[rev-vdW-DF2] hexagonal tungsten dioxide (WO2) in P6_3/mmc, no. 194: cell parameter a = 2.832 Å, c = 10.04 Å, density ρ = 10.28 g cm⁻³, mean distance to the closest neighbouring atom = 2.051 Å, mean layer spacing = 5.020 Å [expt.: WO2 (P21/c): density = 11.05 g/cm³]